According to LAK on r²SCAN geometries, an O atom (bonded to 2 In and 2 Zn; 3.00 Å from the defect) at an O vacancy holding one H (charge -1; as H on metal; the missing O was bonded to 1 In, 1 Ga and 1 Zn; nearest metals Zn at 1.5 Å, Ga at 2.0 Å, In at 2.8 Å, In at 3.2 Å and Ga at 3.3 Å) in a-InGaZnO4 (cooling rate 270 K/ps) (remark: such values missed their lab check; a learned potential made the glass; it may ionize in a larger cell; metals trap two of the electrons, and in HSE06 such forms are almost never as stable as charge +1) has a C_Q (e²qQ/h) of ¹⁷O of -2.14 MHz.